DFT results

We ran LDA on CaMnSO2 in P4/mmm and found that its formation energy is -1.9 eV per atom.
When ZrTiSe₂Te₂ in P2/m, no. 10 is calculated with PBE+D3(BJ), the formation energy is -1.0 eV per atom.
We ran PET-OMat-S+D3(BJ) (machine-learned potential) on Hf3Si3N8 in C2 and found that its formation energy is -1.4 eV per atom.
We ran LDA on HfTiV₂Si₄ in Pm, no. 6 (remark: doubtful: it includes the strain energy of another functional's geometry) and found that its formation energy is -0.6 eV per atom.